1. m-HfO2, Sn_Hf–C_O complex, at the O site with 4 Hf neighbors (average distance 2.20 Å), spin moment 1 μB in the -1 charge state and 0 μB in the -2 charge state: HISS (remark: one charge is never the lowest (negative U); this method missed its lab check) double acceptor level (1-/2-) above Ev 3.71 eV, double acceptor level (1-/2-) below Ec 2.86 eV
2. ZrHfO4 (space group Cmmm), Cu_Hf: DD-RSH-CAM (remark: not converged with the cell's size; less sure for a partly filled d or f shell; the carriers may be the host's own; a charge may not be stable; this method missed its lab check) donor level (1+/0) above Ev 1.57 eV, donor level (1+/0) below Ec 4.95 eV
3. α-Al2O3, P_i: DD-RSH-CAM (remark: a lower state may be missing; the guest may have taken a host atom's site; the host's gap may be too wide; this method missed its lab check) transition level (1-/3-) above Ev 7.38 eV, transition level (1-/3-) below Ec 2.61 eV
4. 1T-HfS2 (space group P-3m1), Si on S's site: r2SCAN+rVV10 with HSE06 band edges (remark: not converged with the cell's size; a charge may not be stable) transition level (3+/0) above Ev 1.39 eV, transition level (3+/0) below Ec 0.47 eV